DFT results

dielectric-dependent PBE0 run on Y₀.₇Ba₀.₃O₁.₃₅ on GaN (remark: a learned potential made the glass) finished: calculated forbidden gap width of the dielectric = 5.155 eV
dielectric-dependent PBE0 run on TaN₀.₄₅O₁.₈₂ on Ga₂AsP (remark: a learned potential made the glass; this method failed its lab check) finished: calculated forbidden gap width of the dielectric = 4.175 eV
dielectric-dependent PBE0 run on amorphous Ga0.6Ta0.4O1.16N0.5 on GaN (remark: a learned potential made the glass) finished: calculated forbidden gap width of the dielectric = 4.431 eV
dielectric-dependent PBE0 run on Hf₀.₈La₀.₂O₁.₉ on Ge (remark: a learned potential made the glass; this method failed its lab check) finished: calculated forbidden gap width of the dielectric = 6.224 eV
dielectric-dependent PBE0 run on amorphous Al0.9Er0.1O1.5 on InAlAs2 (remark: a learned potential made the glass; this method failed its lab check; 4f levels left out) finished: calculated forbidden gap width of the dielectric = 7.150 eV
dielectric-dependent PBE0 run on Sn₀.₁Si₀.₉O₂ on ML MoSe₂ (remark: a learned potential made the glass; this method failed its lab check) finished: calculated forbidden gap width of the dielectric = 9.521 eV
dielectric-dependent PBE0 run on B₀.₅Be₀.₅O₀.₉₁N₀.₂₃ on 4H-SiC (remark: a learned potential made the glass) finished: calculated forbidden gap width of the dielectric = 7.627 eV
dielectric-dependent PBE0 run on Al₀.₉Hf₀.₁O₁.₅₅ on ML MoS₂ (remark: a learned potential made the glass; this method failed its lab check) finished: calculated forbidden gap width of the dielectric = 7.106 eV
dielectric-dependent PBE0 run on TiN₀.₃₆O₁.₄₅ on ML MoSe₂ (remark: a learned potential made the glass; this method failed its lab check) finished: calculated forbidden gap width of the dielectric = 3.437 eV
dielectric-dependent PBE0 run on Sn₀.₆Nb₀.₄O₂.₂ on ML WS₂ (remark: a learned potential made the glass; this method failed its lab check) finished: calculated forbidden gap width of the dielectric = 4.324 eV
dielectric-dependent PBE0 run on Zr₀.₇Al₀.₃O₁.₅₉N₀.₁₈ on GaN (remark: a learned potential made the glass) finished: calculated forbidden gap width of the dielectric = 5.112 eV
dielectric-dependent PBE0 run on Sn₀.₈La₀.₂O₁.₉ on 4H-SiC (remark: a learned potential made the glass) finished: calculated forbidden gap width of the dielectric = 3.601 eV
dielectric-dependent PBE0 run on Be₀.₈Si₀.₂O₁.₂ on Si (remark: a learned potential made the glass; this method failed its lab check) finished: calculated forbidden gap width of the dielectric = 8.355 eV
dielectric-dependent PBE0 run on Nb₀.₉Hf₀.₁O₂.₁N₀.₂₃ on InAs (remark: a learned potential made the glass; this method failed its lab check) finished: calculated forbidden gap width of the dielectric = 4.478 eV
dielectric-dependent PBE0 run on Al₀.₆Hf₀.₄O₁.₄₆N₀.₁₆ on GaN (remark: a learned potential made the glass) finished: calculated forbidden gap width of the dielectric = 6.114 eV
dielectric-dependent PBE0 run on P₀.₈Sc₀.₂O₂.₃ on GaN (remark: a learned potential made the glass) finished: calculated forbidden gap width of the dielectric = 8.855 eV
dielectric-dependent PBE0 run on Ti₀.₆Be₀.₄O₁.₆ on ML WS₂ (remark: a learned potential made the glass; this method failed its lab check) finished: calculated forbidden gap width of the dielectric = 5.052 eV
dielectric-dependent PBE0 run on LuPrO₃ on ML WS₂ (remark: a learned potential made the glass; this method failed its lab check; 4f levels left out) finished: calculated forbidden gap width of the dielectric = 5.300 eV
dielectric-dependent PBE0 run on HfTiO₄ on InAs (remark: a learned potential made the glass; this method failed its lab check) finished: calculated forbidden gap width of the dielectric = 5.130 eV
dielectric-dependent PBE0 run on amorphous B0.7Ga0.3O1.5 on monolayer MoS2 (remark: a learned potential made the glass; this method failed its lab check) finished: calculated forbidden gap width of the dielectric = 8.004 eV
dielectric-dependent PBE0 run on Ti₀.₇Al₀.₃O₁.₈₅ on InGaP₂ (remark: a learned potential made the glass; this method failed its lab check) finished: calculated forbidden gap width of the dielectric = 5.290 eV
dielectric-dependent PBE0 run on Si₀.₉Ga₀.₁O₁.₄₂N₀.₃₅ on Si (remark: a learned potential made the glass; this method failed its lab check) finished: calculated forbidden gap width of the dielectric = 7.387 eV
dielectric-dependent PBE0 run on Ba₀.₇Zr₀.₃O₁.₃ on GaN (remark: a learned potential made the glass) finished: calculated forbidden gap width of the dielectric = 4.883 eV
dielectric-dependent PBE0 run on amorphous Ga0.7Ba0.3O1.35 on 4H-SiC (remark: a learned potential made the glass) finished: calculated forbidden gap width of the dielectric = 5.065 eV
dielectric-dependent PBE0 run on Dy₀.₈Al₀.₂O₁.₅ on GaN (remark: a learned potential made the glass; 4f levels left out) finished: calculated forbidden gap width of the dielectric = 5.734 eV
dielectric-dependent PBE0 run on Hf₀.₅Si₀.₅O₁.₄₅N₀.₃₆ on 4H-SiC (remark: a learned potential made the glass) finished: calculated forbidden gap width of the dielectric = 5.797 eV
dielectric-dependent PBE0 run on Tm₀.₈Al₀.₂O₁.₀₉N₀.₂₇ on GaN (remark: a learned potential made the glass; 4f levels left out) finished: calculated forbidden gap width of the dielectric = 4.286 eV
dielectric-dependent PBE0 run on Al₀.₅Ta₀.₅O₁.₄₅N₀.₃₆ on GaN (remark: a learned potential made the glass) finished: calculated forbidden gap width of the dielectric = 4.769 eV
dielectric-dependent PBE0 run on Sc₀.₆Ti₀.₄O₁.₇ on Ge (remark: a learned potential made the glass; this method failed its lab check) finished: calculated forbidden gap width of the dielectric = 5.232 eV
dielectric-dependent PBE0 run on amorphous Zr0.9Y0.1O1.95 on AlGaAs2 (remark: a learned potential made the glass; this method failed its lab check) finished: calculated forbidden gap width of the dielectric = 5.486 eV
dielectric-dependent PBE0 run on amorphous Ti0.7Nd0.3O1.85 on GaN (remark: a learned potential made the glass; 4f levels left out) finished: calculated forbidden gap width of the dielectric = 4.962 eV
dielectric-dependent PBE0 run on Zr₀.₇Ca₀.₃O₁.₇ on Si₃Ge (remark: a learned potential made the glass; this method failed its lab check) finished: calculated forbidden gap width of the dielectric = 5.947 eV